Computed values

HISS run on RbBrF2 (R-3m, rhombohedral), (0001) plane strained biaxially by -2.25% (remark: without LO-TO splitting) finished: highest phonon wavenumber at q = 0 (without LO–TO splitting) = 495 1/cm
DFT (r2SCAN) run on In2AlNAs2 (I-4m2) (remark: without LO-TO splitting) finished: highest phonon wavenumber at q = 0 (without LO–TO splitting) = 432 1/cm
HSE12s run on Ni5Ta (Cmmm, orthorhombic) (remark: without LO-TO splitting) finished: highest phonon wavenumber at q = 0 (without LO–TO splitting) = 266 1/cm
GFN1-xTB (tight binding) run on Pd7Ti (Fm-3m, cubic) (remark: without LO-TO splitting) finished: highest phonon wavenumber at q = 0 (without LO–TO splitting) = 211 1/cm
PET-MAD-S 1.6 (machine-learned potential) run on AlIn4P3As2 (R3m, rhombohedral) (remark: without LO-TO splitting) finished: highest phonon wavenumber at q = 0 (without LO–TO splitting) = 433 1/cm
MACE-MPA-0 (machine-learned potential) run on NaBeN (P63/mmc) (remark: without LO-TO splitting) finished: highest phonon wavenumber at q = 0 (without LO–TO splitting) = 652 1/cm
SevenNet-l3i5+D3(BJ) (machine-learned potential) run on Sc4Se3SCl4 (Fmm2, orthorhombic) (remark: without LO-TO splitting) finished: highest phonon wavenumber at q = 0 (without LO–TO splitting) = 312 1/cm
MACE-MPA-0 (machine-learned potential) run on PtPdZn8 (P4/m, tetragonal) (remark: without LO-TO splitting) finished: highest phonon wavenumber at q = 0 (without LO–TO splitting) = 176 1/cm